First-principles data

intermetallic La4CoSn2 [I4/mmm] by r²SCAN -> theoretical Eg 0.00 eV
Na2CeCrF8 [P-1] by HSE -> theoretical Eg 3.53 eV
Ba3(SH)4S [P-3m1] by HSE -> theoretical Eg 3.84 eV
calcium zirconate [R-3c] by HSE -> theoretical Eg 5.51 eV